cubic Fe2AlGe [Fm-3m], Zn at the Fe position, substitution level 1/16 by DFT-PBEsol (remark: doubtful) -> total spin moment per cell 0.000 Bohr magnetons
rhombohedral Li2TlBiCl6 [R-3], Mg at the Li position, substitution level 1/6 by DFT-PBEsol -> total spin moment per cell 1 Bohr magnetons, largest on-site spin moment 0.381 Bohr magnetons